{"formula": "O-site F dopant in low-density a-InGaZnO₄ (5.24 g/cc)", "case": "at an O site originally bonded to Ga at 1.83 Å, Zn at 1.98 Å, In at 2.05 Å", "xc": "HISS", "remark": "a learned potential made the glass; not checked against measurements; one site in one model; includes a lasting rearrangement of the glass", "transition level below conduction band (+1/-1) [eV]": 0.08}
{"formula": "reaction Ni(iPr-amd)* + H* → Ni* + HiPr-amd* on Si-terminated NiSi2(111)", "case": "HiPr-amd: N,N'-diisopropylacetamidine, iPr-amd: N,N'-diisopropylacetamidinate", "xc": "rev-vdW-DF2", "remark": "this method puts whole depositions too far uphill", "reaction energy (each species adsorbed separately) [eV]": 0.68}